MN15-L gives HfPtS3Te (space group P3m1) an onset of strong absorption (10 per μm) of 1.500 eV, a reflectance at 589 nm of 37.11 %, a refractive index at 589 nm of 3.486, an extinction coefficient at 589 nm of 1.431, a refractive index at 193 nm of 2.381 and an extinction coefficient at 193 nm of 1.744.